First-principles data

Formula, Case, Theory, Remark, Result
the gas-phase reaction Ga(NEtMe)3 + HF → GaF(NEtMe)2 + HNEtMe, -, ωB97M-V//PBE0-D3(BJ), not checked against measurements; the reactants first form a complex; the barrier from the reactants' complex may be much higher, "activation enthalpy at 298 K (one step, from separated reactants) -47.3 kJ/mol; Gibbs energy of activation at 298 K and 1 bar (one step, from separated reactants) -3 kJ/mol; Gibbs energy of activation at 500 K and 1 bar (one step, from separated reactants) 29 kJ/mol; Gibbs energy of activation at 700 K and 1 bar (one step, from separated reactants) 62 kJ/mol"
gas-phase reaction AlH3 → AlH + H2, -, r²SCAN-D4//PBE0-D3(BJ), not checked against measurements, activation enthalpy at 298 K (one step) 245.8 kJ/mol
gas-phase reaction Ti(NHtBu)(NMe2)3 → Ti(NH2)(NMe2)3 + Me2C=CH2, -, ωB97M-V//PBE0-D3(BJ), not checked against measurements, activation enthalpy at 298 K (one step) 286.0 kJ/mol; Gibbs energy of activation at 298 K and 1 bar (one step) 287 kJ/mol; Gibbs energy of activation at 500 K and 1 bar (one step) 288 kJ/mol; Gibbs energy of activation at 700 K and 1 bar (one step) 289 kJ/mol
gas-phase silylation MoH2Cp2 + SiH4 → MoH2(SiH3)Cp + CpH, -, PW6B95-D3(BJ)//ωB97X-D3(BJ), not checked against measurements; the saddle lies below the separated products, "activation enthalpy at 298 K (from separated reactants, triplet path) 227.6 kJ/mol"
gas-phase reaction SnH3(OEt) → SnH4 + MeCHO, -, ωB97M(2)//PBE0-D3(BJ), not checked against measurements, activation enthalpy at 298 K (one step) 219.2 kJ/mol
gas-phase reaction TaCl4(NHMe) → TaHCl4 + HN=CH2, -, ωB97M(2)//PBE0-D3(BJ), not checked against measurements; the saddle lies below the separated products, activation enthalpy at 298 K (one step) 182.8 kJ/mol
gas-phase reaction Ni(Me-amd)2 → Ni(CH3NC(CH3)NCH2) + HMe-amd, "HMe-amd: N,N'-dimethylacetamidine, Me-amd: N,N'-dimethylacetamidinate", ωB97M(2)//PBE0-D3(BJ), "the same calculation in ωB97M-V missed its lab check on main-group barriers; the saddle lies below the separated products; a bond opens before this saddle, over an unknown barrier", activation enthalpy at 298 K (one step) 191.3 kJ/mol
gas-phase reaction Al(CH3CH(CH3)O)(CH3)2 + Si(OH)(OSiH3)3 → Al(CH3CH(CH3)O)(CH3)(OH) + Si(CH3)(OSiH3)3, second reactant: a molecular model of a lone silanol; surface modeled: silica, ωB97M-V//ωB97X-D3(BJ), not checked against measurements, "activation enthalpy at 298 K (from separated reactants, singlet path) 16.6 kJ/mol"
gas-phase reaction Be(OEt)2 → BeH(OEt) + MeCHO, -, ωB97M(2)//PBE0-D3(BJ), not checked against measurements; the saddle lies below the separated products, activation enthalpy at 298 K (one step) 182.4 kJ/mol
the gas-phase reaction ScEt3 → ScHEt2 + C2H4, -, ωB97M-V//PBE0-D3(BJ), not checked against measurements; the saddle lies below the separated products, activation enthalpy at 298 K (one step) 75.8 kJ/mol; Gibbs energy of activation at 298 K and 1 bar (one step) 83 kJ/mol; Gibbs energy of activation at 500 K and 1 bar (one step) 86 kJ/mol; Gibbs energy of activation at 700 K and 1 bar (one step) 89 kJ/mol
insertion reaction SiH4 + GeH2 → GeH3SiH3 in the gas phase, -, r²SCAN-D4//ωB97X-D3(BJ), the same calculation in ωB97M-V missed its lab check on activation energies, "activation enthalpy at 298 K (from separated reactants, singlet path) -46.0 kJ/mol"
gas-phase reaction WCl6 + H2 → WHCl5 + HCl, -, PBE0-D3(BJ), not checked against measurements, "activation enthalpy at 298 K (one step, from separated reactants) 120.1 kJ/mol; activation entropy at 298 K and 1 bar (one step, from separated reactants) -105 J/(mol K)"
gas-phase reaction Ti(NiPr2)(OMe)3 → TiH(OMe)3 + iPrN=CMe2, -, CCSD(T)//PBE0-D3(BJ), not checked against measurements, activation enthalpy at 298 K (one step) 173.7 kJ/mol
gas-phase reaction MoOBr4 + SiH4 → Mo(O)HBr3 + SiH3Br, -, CCSD(T)//PBE0-D3(BJ), not checked against measurements, "activation enthalpy at 298 K (one step, from separated reactants) 78.3 kJ/mol"
the gas-phase reaction TiCp2Cl2 + H2O → TiCp2Cl(OH) + HCl, -, ωB97M(2)//PBE0-D3(BJ), not checked against measurements; the barrier from the reactants' complex may be much higher, "activation enthalpy at 298 K (one step, from separated reactants) 90.5 kJ/mol"
gas-phase reaction Al(N(CH3)2)F2 → AlHF2 + CH3NCH2, -, r²SCAN+rVV10//PBE0-D3(BJ), the same calculation in ωB97M-V missed its lab check on main-group barriers; the saddle lies below the separated products, activation enthalpy at 298 K (one step) 143.5 kJ/mol
gas-phase reaction SiHMe(OEt)2 + NH3 → SiMe(NH2)(OEt)2 + H2, -, CCSD(T)//PBE0-D3(BJ), not checked against measurements; the barrier from the reactants' complex may be much higher, "activation enthalpy at 298 K (one step, from separated reactants) 155.1 kJ/mol"
the gas-phase reaction AlHCl2 → AlCl + HCl, -, r²SCAN-D4//PBE0-D3(BJ), the same calculation in ωB97M-V missed its lab check on main-group barriers, activation enthalpy at 298 K (one step) 272.3 kJ/mol
the gas-phase silylation Sc(MeCp)3 + SiH4 → Sc(MeCp)2(SiH3) + MeCpH, MeCpH: 1-methylcyclopentadiene, ωB97M-V//ωB97X-D3(BJ), not checked against measurements, "activation enthalpy at 298 K (from separated reactants, singlet path) 105.9 kJ/mol"
the gas-phase reaction Al(CH3CH(CH2)CH3)2(CH2CHCH2) → AlH(CH3CH(CH2)CH3)(CH2CHCH2) + CH3C(CH2)CH3, -, r²SCAN-D4//PBE0-D3(BJ), "the same calculation in ωB97M-V missed its lab check on main-group barriers; a bond opens before this saddle, over an unknown barrier", activation enthalpy at 298 K (one step) 101.0 kJ/mol
gas-phase reaction Al(iBu)Cl2 → AlHCl2 + Me2C=CH2, -, r²SCAN-D4//PBE0-D3(BJ), the same calculation in ωB97M-V missed its lab check; the saddle lies below the separated products, activation enthalpy at 298 K (one step) 99.8 kJ/mol
gas-phase reaction RuO4 + Si(OH)2(OSiH3)2 → RuO3(OSi(OH)(OSiH3)2)(OH), second reactant: a molecular model of a geminal silanol; surface modeled: silica, ωB97M-V//ωB97X-D3(BJ), not checked against measurements, "activation enthalpy at 298 K (from separated reactants, singlet path) 118.4 kJ/mol"
gas-phase reaction SiH2Me2 → SiMe2 + H2, -, ωB97M(2)//PBE0-D3(BJ), the same calculation in ωB97M-V missed its lab check, activation enthalpy at 298 K (one step) 282.0 kJ/mol
the gas-phase reaction Al(NMe2)3 + NH3 → Al(NH2)(NMe2)2 + HNMe2, -, ωB97M-V//PBE0-D3(BJ), not checked against measurements; the saddle lies below the separated products; the reactants first form a complex; the barrier from the reactants' complex may be much higher, "activation enthalpy at 298 K (one step, from separated reactants) -24.2 kJ/mol; Gibbs energy of activation at 298 K and 1 bar (one step, from separated reactants) 18 kJ/mol; Gibbs energy of activation at 500 K and 1 bar (one step, from separated reactants) 47 kJ/mol; Gibbs energy of activation at 700 K and 1 bar (one step, from separated reactants) 76 kJ/mol"
metathesis reaction SnCl4 + Zn(C2H5)2 → Sn(C2H5)Cl3 + Zn(C2H5)Cl in the gas phase, -, ωB97M-V//ωB97X-D3(BJ), not checked against measurements, "activation enthalpy at 298 K (from separated reactants, singlet path) 6.8 kJ/mol"
reaction of WO2Cl2 with N2H4 to form WO2(NH2NH)Cl and HCl in the gas phase, -, CCSD(T)//ωB97X-D3(BJ), "the same calculation in ωB97M-V missed its lab check on activation energies; its basis overbinds saddles with such heavy atoms, so the barrier is probably too low", "activation enthalpy at 298 K (from separated reactants, singlet path) 7.8 kJ/mol"
the gas-phase reaction SeH(NEtMe) → SeH(NHMe) + C2H4, -, CCSD(T)//PBE0-D3(BJ), not checked against measurements, activation enthalpy at 298 K (one step) 267.7 kJ/mol
gas-phase protolysis IrCp(CO)2 + HCl → IrCl(CO)2 + CpH, -, ωB97M-V//ωB97X-D3(BJ), this method missed its lab check on activation energies; a lower saddle may exist, "activation enthalpy at 298 K (from separated reactants, singlet path) 139.3 kJ/mol"
gas-phase reaction SiH3(NEt2) + H2O → SiH3(OH) + HNEt2, -, ωB97M(2)//PBE0-D3(BJ), not checked against measurements; the barrier from the reactants' complex may be much higher, "activation enthalpy at 298 K (one step, from separated reactants) 65.8 kJ/mol"
metathesis reaction MoO2Br2 + AlH3 → MoH(O)2Br + AlH2Br in the gas phase, -, PBE0-D3(BJ)//ωB97X-D3(BJ), not checked against measurements; the saddle lies below the separated products, "activation enthalpy at 298 K (from separated reactants, singlet path) -74.1 kJ/mol"
the gas-phase oxidative addition Ru(cymene) + NH3 → RuH(cymene)(NH2), cymene: p-cymene, PW6B95-D3(BJ)//ωB97X-D3(BJ) (ωB97X-V for some structures), the same calculation in ωB97M-V missed its lab check on activation energies, "activation enthalpy at 298 K (from separated reactants, singlet path) 20.5 kJ/mol"
reaction of WOCl4 with H2O2 to form WO(OOH)Cl3 and HCl in the gas phase, -, CCSD(T)//ωB97X-D3(BJ), "the same calculation in ωB97M-V missed its lab check on activation energies; its basis overbinds saddles with such heavy atoms, so the barrier is probably too low", "activation enthalpy at 298 K (from separated reactants, singlet path) 17.7 kJ/mol"